Q: What does HSE06-D3(BJ)//r2SCAN+rVV10 give for the reaction P (adatom) + As (top layer) → P (top layer) + As (adatom) (an adatom's exchange into the top layer) on clean GaAs(110) (1.35 nm² cell) (remark: not checked against measurements)?
A: The reaction energy is -0.05 eV.

Task: estimate the rev-vdW-DF2 result for the reaction H2O* + O* → 2 OH* on Si-terminated tetragonal MoSi2(112) precovered with 14.5 O per nm² (1.24 nm² cell) (remark: not checked against measurements; the surface itself rearranges; the layer rearranges into a lower form than its reference; the layer has a lower arrangement that the search missed; may include a further rebuilding of the surface).
Answer: ΔE$_r$ (each adsorbed species calculated separately) 0.06 eV

Q: What does rev-vdW-DF2 give for CH$_3$C(CH)CH$_2$* → CH$_3$C(CH)CH* + H* on Mo(110) (remark: not checked against measurements)?
A: The ΔE$_r$ (each adsorbed species calculated separately) is -0.44 eV.

Task: estimate the HSE06-D3(BJ)//r2SCAN+rVV10 result for the reaction O-H* + HfCl4 → O-HfCl3* + HCl at a full inhibitor layer of acetic acid (bound by AcOH + OH* → C2H3O2* + H2O; 5.6 per nm²), less one molecule per cell, on Cu2O(100) with 5.6 bridging OH per nm² (a model of copper's native oxide) (1.43 nm² cell) (remark: not checked against measurements).
Answer: overall reaction energy, separated reactants to separated products -1.17 eV

Task: estimate the RPBE//r2SCAN+rVV10 result for the etch step *PtCl + *Cl → PtCl2(g) (the Pt is an adatom, and takes Cl from the terrace) on Pt(111) with 0.9 Cl per nm² on its terrace (1.07 nm² cell) (remark: not checked against measurements; its electronic state is in doubt).
Answer: reaction energy to the adsorbed products, before desorption 0.00 eV and reaction energy to the adsorbed product in its most stable configuration found -0.04 eV

Task: estimate the rev-vdW-DF2//r2SCAN+rVV10 result for the ligand transfer F* + Hacac → acac* + HF, which hands acac to a top Zr atom (originally bonded to 5 F and 3 O) on fluorinated ($\bar{1}$11) facet of m-ZrO$_2$ carrying 18.0 F per square nanometre (1.33 nm² cell) (remark: not checked against measurements; other bonds change too; the starting site has a lower form; the surface is metastable, as it has a lower form).
Answer: overall reaction energy, separated reactants to separated products -0.04 eV, energy of the adsorbed products relative to the separated reactants, before desorption -0.66 eV and energy change on desorption of the gaseous product 0.62 eV

Task: estimate the optB88-vdW//rev-vdW-DF2 result for the dissociation of adsorbed NO into adsorbed N and O on Ru(10$\bar{1}$5) (remark: not checked against measurements).
Answer: ΔE$_r$ (each adsorbed species calculated separately) -2.12 eV

Task: estimate the rev-vdW-DF2 result for the surface reaction CH$_3$O_ads → CH$_3$_ads + O_ads on NiSi(111), Ni/Si termination (remark: not checked against measurements).
Answer: ΔE$_r$ (each adsorbed species calculated separately) -1.38 eV

Q: What does rev-vdW-DF2//r2SCAN+rVV10 give for the reaction As (adatom) + Si (top layer) → As (top layer) + Si (adatom) (an adatom's exchange into the top layer) on clean silicon (001) 2×1 surface under an equibiaxial in-plane strain of −1.5% (2.29 nm² cell) (remark: not checked against measurements)?
A: The reaction energy is -0.02 eV and the ΔE$_{rxn}$, product at the best site found is -0.36 eV.

Task: estimate the RPBE//rev-vdW-DF2 result for the reaction AlClF$_2$(a) → AlF$_2$(a) + Cl(a) on Al-terminated γ-TiAl(110) (remark: this method puts whole depositions too far uphill).
Answer: ΔE$_r$ (each adsorbed species calculated separately) 0.40 eV

Task: estimate the rev-vdW-DF2 result for the elementary step CHCHCCHC* + O* → CCHCCHC* + OH* on Ni(111) (remark: not checked against measurements).
Answer: ΔE$_r$ (each adsorbed species calculated separately) 0.34 eV

Q: What does rev-vdW-DF2//r2SCAN+rVV10 give for the reaction Cl* + H* → HCl(g) (recombinative desorption; both atoms leave one Ge atom) with both atoms from the first of two neighbouring top atoms that aren't dimerised (GeH-Cl and GeH-H) on otherwise H-covered Si(001)-2×1, with its top three layers of Ge (2.36 nm² cell) (remark: not checked against measurements)?
A: The ΔE to the non-interacting products (reaction energy) is 1.09 eV, the reaction energy to the adsorbed products, before desorption is 0.91 eV and the ΔE$_{des}$ of the gaseous product is 0.18 eV.